trigonal Co₇Ni₂ (P-31m); HSE06; density of states within about 0.2 eV of the Fermi level: 0.253 states/eV per atom; spin polarisation near the Fermi level: -19.14 %; largest spin moment on one atom: 2.092 μB
CsNaBr2 (P4/nmm), +1.5% biaxial strain in the (001) plane; r2SCAN (remark: doubtful); hole mass (harmonic mean over directions): 1.855 m_e
tetragonal Ti₂RuNiBi₂ (I-42d), +1.6% biaxial strain in the (001) plane; r2SCAN+SOC; hole mass (harmonic mean over directions): 0.691 m_e; energy relative to the unstrained cell: 6.473 meV/atom; mean in-plane stress, positive in tension: 3.302 GPa
Cs2InBiBr6 (Fm-3m), +2% biaxial strain in the (001) plane, other dimensions held; HSE06; calculated band gap: 1.63 eV
monoclinic C₁₄H₂₄CoN₂O₁₅As₄ (C2/c), on the lattice of C14H24CoN2O15P4; rVV10; largest spin moment on one atom: 2.533 μB
monoclinic Cs₂PbHfSe₄ (P2/m); PBEsol; calculated band gap: 0.49 eV
triclinic Nb₃VAu₂ (P1); LDA (remark: doubtful: it includes the strain energy of another functional's geometry); energy relative to the Amm2 order: 8.871 meV/atom
rhombohedral KAgC₂N₂ (R-3m); PBEsol; calculated band gap: 3.35 eV
ThPb (R-3m); r2SCAN; density: 12.01 g/cm³; mean distance to the nearest neighbour: 3.465 Å; lattice constant a: 3.539 Å; lattice constant c: 16.79 Å; shortest distance from Pb to another atom: 3.465 Å [measured: ThPb (tetragonal, related to α-ThSi2, I41/amd): density 12.51 g/cm³ (X-ray density, X-ray powder diffraction)]
hcp Cu (P6₃/mmc); GW (G0W0@PBEsol); density of states within about 0.2 eV of the Fermi level: 0.325 states/eV per atom; mean Fermi velocity: 9.856 10⁵ m/s
CrIrGa (P3m1); r2SCAN; volume: 14.1 Å³/atom
tetragonal Cs₂NaNbOF₅ (I4mm); SevenNet-0 (machine-learned potential); lowest optical phonon at the zone centre (negative if imaginary): 64.44 cm⁻¹
dry ice (CO₂); HSE06+D3 (remark: doubtful: the result may have an error that comes from the set-up or the analysis); elastic constant C11: 0.77 GPa; elastic constant C12: -1.62 GPa
double perovskite Ba₂YSbO₆, +6.75% shear strain between [110] and [001]; PET-OMAD-S (machine-learned potential); energy relative to the unstrained cell: 13.97 meV/atom; shear stress: 4.545 GPa
tetragonal Mg₂TiCd (P4/mmm); MACE-MPA-0 (machine-learned potential); lowest optical phonon at the zone centre (negative if imaginary): 130.0 cm⁻¹
orthorhombic CuC₂N₃ (Cmcm); rVV10; shear modulus (Hill average): 5.18 GPa; Young's modulus (Hill average): 14.26 GPa; Poisson's ratio (Hill average): 0.378
rhombohedral MnZr₃O₈ (R-3m); rev-vdW-DF2; magnetic moment: 0.25 μB/atom
cubic HfNb₃Co₈Ru₄ (Pm-3m); SevenNet-l3i5 (machine-learned potential); formation energy: -0.04 eV/atom
C40 MoSi₂, +3% uniaxial strain along [0001], other dimensions held; r2SCAN; energy relative to the unstrained cell: 15.02 meV/atom; uniaxial stress, positive in tension: 11.69 GPa
Ag2Cu2O3 (I41/amd); r2SCAN (remark: doubtful); density of states within about 0.4 eV of the Fermi level: 0.137 states/eV per atom; largest spin moment on one atom: 0.606 μB
trigonal In₂AgAu₃Sn₃ (P3m1), +4.5% shear strain between [11-20] and [0001]; PBEsol (remark: doubtful); density of states within about 0.2 eV of the Fermi level: 0.308 states/eV per atom
Cs2PbF2Br2Cl2 (Fmmm); PET-MAD-S 1.6 (machine-learned potential) (remark: without LO-TO splitting); highest zone-center phonon: 439 cm-1
tetragonal MgVIr₄Ga₂ (P4/mmm); r2SCAN+SOC; magnetic moment: 0.14 μB/atom
trigonal Ti₂SiWC₄ (P3m1); r2SCAN; volume: 12.4 Å³/atom